Relaxed structures from a DFT study of the reaction Si-O + H2 → Si-H + H-O of one molecule with one Si-O bond in amorphous Hf2Si2O5N2

They can include metastable forms, forms that only their symmetry keeps from distorting, and reference structures, such as a clean host or a free molecule. Many lattices were held, and may come from another functional. Learned potentials proposed many of the starting structures, and made any amorphous part.

A cell of the film after the reaction (2 H, 20 Hf, 20 N, 50 O and 20 Si atoms), relaxed in r2SCAN+rVV10:
112
Lattice="11.4538 0.45 -0.1206 0.4542 11.0337 -0.2322 -0.1188 -0.2239 11.1051" pbc="T T T"
O 4.476 9.821 -0.218
O 1.954 6.787 -0.136
Si 10.449 0.76 -0.018
N 7.659 10.793 0.039
H 5.681 8.925 0.118
N 7.824 6.466 0.242
N 4.555 6.931 0.404
Si 7.603 4.778 0.483
O 6.509 8.524 0.554
Hf 3.091 8.32 0.724
O 9.57 1.833 0.832
Hf 10.807 3.88 0.83
Hf 2.248 0.941 0.913
Si 6.197 6.794 1.045
O 0.688 8.581 1.025
O 0.278 0.144 1.098
O 4.164 1.382 1.3
O 2.92 4.236 1.342
Si 7.349 9.743 1.335
O 8.777 4.122 1.413
N 6.177 4.995 1.369
O 11.498 5.545 1.417
Hf 11.208 7.431 1.83
N 2.802 10.233 1.869
O 6.106 10.549 1.983
O 6.644 2.474 2.161
O 8.603 9.291 2.187
H 6.447 7.227 2.451
O 1.75 2.185 2.616
Hf 8.613 2.263 2.647
Hf 0.767 9.949 2.608
Si 2.785 3.524 2.764
O 1.623 7.029 2.761
O 10.534 3.505 2.981
O 4.16 8.393 3.027
Hf 6.005 4.256 3.201
O 10.907 9.067 3.234
Hf 5.497 1.181 3.275
O 4.271 3.035 3.293
Si 3.579 9.938 3.328
N 10.45 0.825 3.585
O 7.623 0.729 3.678
O 4.933 5.812 3.871
O 10.824 6.475 3.852
Hf 9.335 10.191 3.933
N 8.006 3.814 4.079
N 2.073 4.356 4.087
N 4.523 11.101 4.129
Hf 0.229 1.89 4.2
Si 4.495 7.308 4.29
Hf 9.746 4.861 4.427
N 2.151 9.937 4.415
Hf 1.384 6.287 4.531
O 8.168 8.921 4.855
O 5.958 2.529 5.117
O 5.697 8.01 5.07
N 3.071 7.354 5.218
O 1.939 2.161 5.62
N 10.628 3.353 5.596
Si 2.406 3.779 5.633
Si 2.296 8.772 5.737
Si 6.94 8.641 5.846
Hf 2.96 0.362 5.995
O 0.803 8.002 5.986
O 10.314 10.184 5.959
O 8.664 5.327 6.134
Hf 7.918 3.074 6.154
O 3.902 3.864 6.219
O 8.047 1.127 6.53
Si 5.072 2.81 6.471
O 1.629 4.958 6.496
O 6.462 10.045 6.471
O 9.97 7.516 6.72
Si 10.893 8.831 6.722
O 4.42 1.386 6.968
O 7.384 7.542 6.971
N 2.917 9.768 6.965
Si 8.684 6.602 7.188
Si 10.815 3.481 7.295
N 6.294 3.167 7.581
O 11.171 4.956 7.824
Hf 6.305 0.517 7.889
Hf 9.573 0.503 7.85
N 9.256 3.097 7.894
O 0.576 2.084 8.043
Si 1.167 5.213 8.121
O 11.072 9.493 8.198
O 0.849 6.751 8.422
N 8.478 10.908 8.605
N 8.733 5.937 8.75
O 5.423 10.519 8.849
Hf 3.454 9.937 8.976
O 2.182 4.554 9.14
Si 8.87 4.226 9.152
Si 6.013 3.315 9.317
N 10.765 1.019 9.541
Si 0.763 1.447 9.576
O 8.352 8.407 9.637
O 5.77 1.721 9.697
O 4.756 4.173 9.77
N 2.246 0.639 9.852
N 7.471 3.779 10.04
Hf 0.38 7.862 10.019
O 2.114 8.881 10.027
Si 8.59 9.965 9.987
O 10.071 4.244 10.219
Si 8.737 6.92 10.191
O 10.115 10.067 10.669
Hf 3.284 5.069 10.828
O 10.259 7.218 10.848
Hf 5.202 0.256 11.014
O 0.806 2.285 11.035
